Simulation summary

1. BiSbSTe₂ [R3m, #160]: PBE+D3(BJ) B0 39 GPa
2. Ga₂In₂SSe₃ [P3m1, #156]: SevenNet-l3i5+D3(BJ) (machine-learned potential) B0 32 GPa
3. GaSb-I: PBE+D3(BJ) B0 48 GPa [experimental value: bulk modulus = 56.3 GPa (zincblende)]
4. Cd2Zn2SeS3 [Fmm2]: Stillinger-Weber (force field) B0 69 GPa
5. WHfN₂ [P6̄m2, #187]: PET-OMat-S (machine-learned potential) B0 307 GPa
6. NbTiCN [C2/m, #12]: PET-MAD-S 1.6 (machine-learned potential) B0 266 GPa
7. NiClI [R3m]: LDA B0 31 GPa
8. Bi₄Sb₄SeS₅Te₆ [Pm, #6]: PET-OMAD-S+D3(BJ) (machine-learned potential) B0 48 GPa